First-principles data

transition-state theory on r2SCAN+rVV10 gives the reaction AlCl3 → AlCl2* + Cl* at a full inhibitor layer of aniline (bound by aniline → C6H6N* + ½ H2; 5.4 per nm²) on clean Cu(111) surface (1.48 nm² cell, gas at 10 Pa) (remark: not checked against measurements; an inhibitor lifts off the surface, over an unknown barrier; from a constrained structure, not a true saddle; includes a rearrangement of the surface; the top may be a constrained point on the way into the layer; with estimated vibrations) an Arrhenius activation energy of the reaction from the adsorbed state at 250 °C of 0.89 eV, a log10 of the pre-exponential factor for the reaction from the adsorbed state in s⁻¹ at 250 °C of 13.5, a base-10 logarithm of the unimolecular rate constant from the adsorbed state in s⁻¹ at 250 °C of 4.9, a common logarithm of the rate coefficient for the reverse process (per second) at 250 °C of 5.5 and a log10 of the one-way (forward) rate per site in s⁻¹ at 250 °C, with no reverse reaction of 0.2.
rev-vdW-DF2//r2SCAN+rVV10 gives an inhibitor layer of benzenethiol (bound by PhSH → C6H5S* + ½ H2) on clean W(110) surface (1.48 nm² cell) (remark: r2SCAN+rVV10 missed its lab check on layers' densities and losses) a reaction energy per additional molecule on increasing the coverage from 0 to 0.7 nm⁻² of -4.32 eV.
transition-state theory on ωB97M-V//r2SCAN+rVV10 gives the reaction Ru(chd)(CO)2* + H2 → Ru(chd)(CO)2(H2) (which leaves the surface) on a-Al$_2$O$_3$ (7.2 OH nm⁻²) bearing Ru(chd)(CO)$_2$* from Ru(chd)(CO)$_3$ → Ru(chd)(CO)$_2$* + CO (1.11 nm² cell, gas at 10 Pa) (remark: not checked against measurements; one patch of a glass that a learned potential made; the saddle may be that of another motion; the slab has a lower form) an Arrhenius activation energy of the reaction from the adsorbed state at 250 °C of 0.75 eV, a base-10 logarithm of the unimolecular rate constant from the adsorbed state in s⁻¹ at 250 °C of 5.2, a common logarithm of the rate coefficient for the reverse process (per second) at 250 °C of 7.1 and a log10 of the fraction of impinging molecules that react at 250 °C of -7.7.
optB88-vdW//r2SCAN+rVV10 gives the reaction Ru(tmm)(CO)3 → C7H5O3Ru* + H* (by C-H scission; Ru(tmm)(CO)3 = tricarbonyl(trimethylenemethane)ruthenium) at a full inhibitor layer of butylphosphonic acid (bound by BuPO3H2 → PC4H10O3* + ½ H2; 5.4 per nm²), less one molecule per cell, on clean Co(0001) surface (1.47 nm² cell) (remark: not checked against measurements; an unconfirmed saddle; the inhibitors move aside, over an unknown barrier; the top may be a constrained point on the way into the layer) a transition-state level, with the zero of energy at the separated reactants of 1.79 eV, an activation energy from the adsorbed state of 2.65 eV and a transition-state energy difference between the inhibited and uninhibited surfaces (inhibited − uninhibited, each at its best site) of 3.75 eV.
transition-state theory on r2SCAN+rVV10 predicts that MoCl5 adsorbed on a full inhibitor layer of octylphosphonic acid (bound by OctPO3H2 → PC8H18O3* + ½ H2; 5.0 per nm²), less one molecule per cell, on bare TiN(100) slab (1.78 nm² cell) (remark: not checked against measurements; each molecule is taken to wait as the bound ion; the adsorbed precursor is ionized, so this holds only at about one per cell; with estimated vibrations) has an E$_a$(molecular desorption, 400 °C) in the Arrhenius rate law of 1.43 eV, a log10 of the pre-exponential factor for molecular desorption in s⁻¹ at 400 °C of 16.8, a decadic logarithm of the molecular desorption rate constant in s⁻¹ at 250 °C of 3.0, a decadic logarithm of the molecular desorption rate constant in s⁻¹ at 400 °C of 6.1 and a decadic logarithm of the molecular desorption rate constant in s⁻¹ at 550 °C of 8.1.
optB88-vdW//r2SCAN+rVV10 predicts that the reaction HfCl4 → HfCl3* + Cl* at a full inhibitor layer of imidazole (bound by imidazole + OH* → C3H3N2* + H2O; 3.3 per nm²) on a-HfO$_2$ with a surface OH coverage of 6.7 per nm² (1.19 nm² cell) (remark: not checked against measurements; one patch of a glass that a learned potential made) has a ΔE$_r$ for forming the adsorbed products from the non-interacting reactants of -1.76 eV.
r2SCAN+rVV10 predicts that the reaction N-H* + HfCl4 → N-HfCl3* + HCl at a full inhibitor layer of octylphosphonic acid (bound by OctPO3H2 + NH2* → PC8H18O3* + NH3; 4.3 per nm²) on amorphous Si$_3$N$_4$ with 4.3 NH$_2$ and 4.3 NH per 100 Å² of surface (1.16 nm² cell) (remark: not checked against measurements; from a constrained structure, not a true saddle; its edge-sharing tetrahedra may be unusually reactive; one patch of a glass that a learned potential made; the slab has a lower form) has a transition-state level, with the zero of energy at the separated reactants of 3.25 eV, an activation energy from the adsorbed state of 3.68 eV and a transition-state energy difference between the inhibited and uninhibited surfaces (inhibited − uninhibited, each at its best site) of 4.54 eV.
rev-vdW-DF2//r2SCAN+rVV10 predicts that dimethylbis(methylcyclopentadienyl)hafnium adsorbed on a full inhibitor layer of butanethiol (bound by BuSH → C4H9S* + ½ H2; 5.7 per nm²) on clean Ru(0001) surface (1.57 nm² cell) (remark: not checked against measurements) has an energy change on adsorption of the intact molecule (negative if bound) of -0.51 eV.